Compound	Symmetry	System	Method	Remark	Specific surface energy [J/m2]
ordered Sn₀.₅Ge₃.₅C	I-4m2	(100) surface, 7.4 Å thick	GGA-PBEsol	-	0.7
Pt₂Ni₃Al₅	P2/m	(110) surface, 10.9 Å thick	HSE06	doubtful: it includes the strain energy of another functional's geometry	1.9
Hg₂Zn₃Se₃Te₂	Cm	(010) surface, 8.5 Å thick	PET-OMAD-S (machine-learned potential)	-	0.2
In₂Ga₃N₃As₂	Cm	(010) surface, 3.6 Å thick	PET-OMAD-S (machine-learned potential)	-	0.5
AgSbSe	Pnma	(010) surface, 6.4 Å thick	r2SCAN+rVV10+SOC	doubtful: it includes the strain energy of another functional's geometry	0.4
SrLa₃Zn₂	P4/mmm	(101) surface, 10.9 Å thick	GGA-PBEsol	-	0.9
ordered Sr₁.₅Ca₀.₅Zn	P4/mmm	(110) surface, 8.2 Å thick	optB88-vdW	-	0.8
potassium azide	R-3m	(11-20) surface, 10.3 Å thick	HSE06	-	0.2
K₂Pd₃Te₄	Fmmm	(001) surface, 20.2 Å thick	LDA	doubtful: it includes the strain energy of another functional's geometry	0.1
Rh₂Pd₇	P-31m	(10-10) surface, 16.3 Å thick	HSE06	doubtful: it includes the strain energy of another functional's geometry	1.7
W₂Ga₂Al₇	C2/m	(010) surface, 12.2 Å thick	HISS+SOC	doubtful: it includes the strain energy of another functional's geometry	1.5
Ni2Zn2Ge	P-3m1	(10-10) surface, 13.6 Å film	GGA-PBEsol	-	1.8
Ti₂InN	P6₃/mmc	(10-10) surface, 13.2 Å thick	HSE06	doubtful: it includes the strain energy of another functional's geometry	2.3
Li₂CdTl	F-43m	(110) surface, 9.5 Å thick	r2SCAN+D4	doubtful: it includes the strain energy of another functional's geometry	0.8
HfPtGe	Pnma	(001) surface, 15.3 Å thick	r²SCAN	-	2.1
NiZnAl₄	I4₁/amd	(110) surface, 8.2 Å thick	BEEF-vdW	doubtful: it includes the strain energy of another functional's geometry	1.3